DFT results

formula & space group & method & result \\
\hline
La$_{2}$Nd$_{4}$SiTe$_{5}$ & P$\bar{3}$m1 & rev-vdW-DF2 & volume per atom 31.7 A^3/atom \\
AcVO$_{4}$ & Pnma & G0W0 with spin-orbit coupling & computed E$_{gap}$ 6.07 eV \\